monoclinic FrNa₂LiCu₂P₂ in #12 | GGA-PBEsol (remark: doubtful: the cell and its end members may not have kept one structure) | formation energy referenced to the R3̄m phases of FrNa₂Cu₃P₂ and FrNa₂Li₃P₂ -16.18 meV/atom